First-principles data

r2SCAN meta-GGA predicts that Bi at the fcc Cu Σ13 (431)[-111] symmetric tilt boundary (one solute atom per 0.98 nm²) (remark: not checked against measurements) has a free-surface segregation energy from a substitutional site in bulk Cu (negative if bound) (solute left where the cleavage finds it) of -2.63 eV.